- amorphous Ta2O5 with 4.7 OH per nm², Ta atom (in Cl3Ta; bonded to 3 Cl, and to 3 O of the surface) of the adsorbed product of the step O-H* + O-TaCl4* → (O)2TaCl3* + HCl (earlier: TaCl5 binds at O-H and loses Cl as HCl), coverage 0.79 per nm²: PBEsol ΔSCF on r2SCAN+rVV10 geometries (remark: its lab check passed, but had no case like this; one small patch, and a learned potential made the glass; the surface is metastable, as it has a lower form; the product may have lower forms; less sure for a transition metal in a compound) ΔEB(Ta 4f7/2) relative to the substrate line -0.41 eV
- gaseous tantalum pentafluoride (TaF5), Ta atom (bonded to 5 F), isolated molecule: all-electron r2SCAN ΔSCF on r2SCAN+rVV10 geometries (remark: its lab check passed, but lacked some of these elements; less sure for a transition metal in a compound) Ta 4f7/2 chemical shift referenced to the tantalum atom bonded to 5 Cl in the free TaCl₅ molecule 1.85 eV
- distorted, bare (100) slab of cubic TaN, surface Ta atom (bonded to 4 N, and to C of the adsorbate; 0.7 Å below the adsorbate-free surface's top heavy atom; one of 2 alike) beside reacted CF2 (split into C (on N and Ta) and 2 × F (on Ta)), θ = 0.65 nm⁻²: PBEsol ΔSCF on r2SCAN+rVV10 geometries (remark: its lab check passed, but had no case like this; the thin slab distorts; the surface is metastable, as it has a lower form; the slab is probably too thin, so it may be 0.4 eV off; other products may be lower) ΔEB(Ta 4f7/2) relative to the substrate line -0.44 eV
- pristine copper (111) substrate, Ta atom (in C8H24N4Ta; bonded to 4 N, and to Cu of the surface) of the adsorbed product of the step Ta(NMe2)5 → Ta(NMe2)4* + NMe2*, θ = 1.14 nm⁻²: RPBE ΔSCF on r2SCAN+rVV10 geometries (remark: not checked against measurements; the product may have lower forms; less sure for a transition metal in a compound) core-level Ta 4f7/2 binding-energy shift (relative to Ta bonded to 5 N in gaseous Ta(NMe2)5, after adding the adsorbate-free surface's work function) 0.33 eV